Within harmonic transition-state theory on r²SCAN+rVV10//rev-vdW-DF2, the dissociation of adsorbed IrF4 into adsorbed IrF3 and F on Ir(111) (remark: the same calculation in rev-vdW-DF2 missed its lab check on barriers) is found to have a log10 of the forward rate constant in s⁻¹ (200 °C) of 9.5, a log10 of the forward rate constant in s⁻¹ (300 °C) of 10.0, a log10 of the forward rate constant in s⁻¹ (400 °C) of 10.4 and a log10 of the backward rate constant in s⁻¹ (300 °C, per site at unit coverages) of 4.8. Within HSE06, a La substitutional on Cd (LaCd) in zinc-blende CdS (remark: a further charge may be stable; this method missed its lab check) is found to have a highest stable charge of 1 e and a lowest stable charge of 0.00 e. the YCl(NCO) + Cl channel of gas-phase YCl2(NCO) dissociation was studied in r²SCAN-D4//ωB97X-D3(BJ) (remark: not checked against measurements), where its bond dissociation energy at 0 K equals 5.31 eV. The reaction O-H* + MoOCl4 → O-MoOCl3* + HCl at a full inhibitor layer of butylphosphonic acid (bound by BuPO3H2 + OH* → PC4H10O3* + H2O; 5.4 per nm²), less one molecule per cell, on amorphous Al2O3 with 7.2 OH per nm² (1.11 nm² cell) was studied in r²SCAN+rVV10 (remark: not checked against measurements; from a constrained structure, not a true saddle; one patch of a glass that a learned potential made; the reference layer relaxed to a lower form; the slab has a lower form; the true top may be higher), where its transition-state energy (relative to the separated reactants) equals 0.78 eV, its activation barrier (from the adsorbed state) equals 1.78 eV and its shift of the transition-state energy by the inhibitor (inhibited less uninhibited surface, each at its best site) equals 2.05 eV. The reaction MoCp2H2 → C10H11Mo* + H* (by C-H scission; MoCp2H2 = bis(cyclopentadienyl)dihydridomolybdenum) at a full inhibitor layer of acetylacetone (enol) (bound by Hacac → C5H7O2* + ½ H2; 3.3 per nm²), less one molecule per cell, on clean Mo(110) (simulation cell cross-section 1.54 nm²) was studied in optB88-vdW//r²SCAN+rVV10 (remark: not checked against measurements; the top may be a constrained point on the way into the layer), where its transition-state energy (relative to the separated reactants) equals 1.32 eV, its activation barrier (from the adsorbed state) equals 2.25 eV and its shift of the transition-state energy by the inhibitor (inhibited less uninhibited surface, each at its best site) equals 3.88 eV. single Ni atom on freestanding pristine monolayer 1T-TiS2 was studied in rev-vdW-DF2 on r²SCAN+rVV10 geometries (remark: the same calculation in r2SCAN+rVV10 missed its lab check), where its binding energy (at its deepest site, against the free atom, positive if bound) equals 4.78 eV and its energy relative to the free atom (at the transition state for passing through) equals -2.80 eV. Within r²SCAN+rVV10, a 2-atom Co cluster on bare monoclinic HfO2(-111) (lowest form found, unreacted with the surface) (remark: this method missed its lab check; rests on an intact structure that is metastable against reacting with the surface) is found to have a binding energy per atom against isolated adatoms (positive if bound) of 0.66 eV and an energy to detach one atom as an isolated adatom of 1.32 eV. The ligand transfer F* + HCOOH → HCOO* + HF, which hands HCOO to a top Al atom (originally bonded to 5 F) on α-AlF3(01-12) at its fivefold-coordinated site (1.92 nm^2 surface supercell) was studied in HSE06-D3(BJ)//r²SCAN+rVV10 (remark: not checked against measurements), where its adsorption energy before reaction (negative if bound) equals -2.02 eV, its reaction energy (from the separated reactants to the separated products) equals -1.06 eV, its reaction energy (from the separated reactants to the adsorbed products, before desorption) equals -1.86 eV and its desorption energy of the gaseous product equals 0.81 eV. Within r²SCAN on r²SCAN+rVV10 geometries, a C atom (in C14H17Ru; bonded to H, 2 C and Ru, and to 2 Ru of the surface) of the adsorbed product of the step Ru(EtCp)2 → C14H17Ru* + H* (Ru(EtCp)2 dissociates at a C-H bond of an ethyl's CH3) on clean Ru(0001) (adsorbed at a surface density of 0.99 × 10¹⁴ per cm²) (remark: the product may have lower forms) is found to have a Bader charge of C (ground state) of -0.24 e, a Bader charge of C (with the core hole, counting its charge) of -1.20 e and an adsorbate's gain of Bader electrons with the core hole (which overstates the charge transfer) of 0.69. an isolated pair of neutral He and O atoms (lowest electronic state found, relative to the separate atoms) was studied in scalar-relativistic CCSD(T) (remark: not checked against measurements), where its interaction energy (0.05 Å apart) equals 3431.8 eV, its interaction energy (0.07 Å apart) equals 2215.1 eV, its interaction energy (0.1 Å apart) equals 1351.4 eV, its interaction energy (0.125 Å apart) equals 970.6 eV, its interaction energy (0.15 Å apart) equals 726.7 eV and its interaction energy (0.2 Å apart) equals 436.3 eV. Within LAK on r²SCAN geometries, an O atom (bonded to 1 In, 1 Ga and 1 Zn; 2.93 Å from the defect) at an O vacancy (charge +2; the missing O was bonded to 2 In, 1 Ga and 1 Zn; nearest metals In at 2.3 Å, Zn at 2.4 Å, In at 2.5 Å, Ga at 2.8 Å and Zn at 3.3 Å) in a-InGaZnO4 (remark: such values missed their lab check; a learned potential made the glass) is found to have a quadrupole coupling C_Q of ¹⁷O of 3.68 MHz. Within r²SCAN ΔSCF on r²SCAN+rVV10 geometries, a C atom (bonded to 2 N, and to Si of the surface) of intact adsorbed 1,3-dimethylimidazol-2-ylidene on dehydrated amorphous SiO2 with strained, exposed Si sites and 1.4 free OH/nm² (adsorbed at a surface density of 0.69 × 10¹⁴ per cm²) (remark: its lab check passed, but had no case like this; one small patch, and a learned potential made the glass; the surface is metastable, as it has a lower form) is found to have a core-level C 1s binding energy (from the vacuum level of the adsorbate-free surface, calibrated to one measured line) of 292.37 eV.